We ran M11-L on AsHgSb in P4/nmm and found that its computed energy band gap is 0.00 eV.